Simulation summary

rhombohedral Ti2Co3Sn2 (space group R3m, rhombohedral), Pd_Co defect (site 3 of 3), 1 in 12; PET-OMat-S (machine-learned potential); energy of substitution: 0.0 eV
rhombohedral TaWMo4Al2 (space group R-3m, rhombohedral), Zr_Ta defect, 1 in 4; r2SCAN; energy of substitution: 0.6 eV
hexagonal Hf3Ta2Ge3 (space group P6_3/mcm, hexagonal), Pb_Ge defect, 1 in 12; PET-MAD-S 1.6 (machine-learned potential); energy of substitution: 2.2 eV
orthorhombic Sr2Pd4GeAs3 (space group C222, orthorhombic), La_Sr defect, 1 in 6; r2SCAN+rVV10; energy of substitution: -1.0 eV